Simulation summary

Task: estimate the r2SCAN meta-GGA result for the (110) face of phi-AgIn₂.
Answer: surface energy 0.55 J/m2

Task: estimate the r2SCAN+rVV10 result for the (111) face of VZn₂Ga (space group P4/mmm).
Answer: surface energy 1.85 J/m2

Q: What does r2SCAN meta-GGA give for the (012) face of Zr₁₅MoO₃₂ (space group P1) (remark: may be polar)?
A: The surface energy is 1.28 J/m2.

Q: What does r2SCAN+rVV10 give for the (112) face of LaAuSb₂ (space group P4/nmm)?
A: The surface energy is 0.90 J/m2.

Q: What does r2SCAN meta-GGA give for the (100) face of clinopyroxene ZnSiO₃?
A: The surface energy is 0.99 J/m2.

Task: estimate the r2SCAN meta-GGA result for the (022̄1) face of Sc₂RuZn₃ (space group R3̄m).
Answer: surface energy 1.52 J/m2

Q: What does r2SCAN meta-GGA give for the (11̄0) face of Ba₃Fe₃N₅ (space group P1̄)?
A: The surface energy is 0.61 J/m2.

Task: estimate the r2SCAN+rVV10 result for the (001) face of InSn₁₆(BF₄)₇F₂₈ (space group Cm).
Answer: surface energy 0.19 J/m2